First-principles data

HfGeTe [P4/nmm, No. 129]; HSE06; formation energy per atom -0.8 eV per atom